Calculated properties

1. NiMn3 in P-4m2, No. 115: PBEsol+DMFT largest screened d-shell local moment in the paramagnetic phase 0.831 μ_B, largest equal-time local magnetic moment of any d shell 2.202 μ_B, quasiparticle mass enhancement 1/Z 2.030
2. SnFe5 in P-3m1, No. 164: PBEsol+SOC magnetic moment 1.9 μB per atom
3. ordered CdSe0.5Te0.5 in P-4m2, No. 115, +1% uniaxial strain along [100]: Stillinger-Weber (force field) (remark: without LO-TO splitting) highest phonon wavenumber at q = 0 (without LO–TO splitting) 241 cm⁻¹
4. Co3Ni8 in C2/m: DFT-PBEsol average volume per atom 10 Å3/atom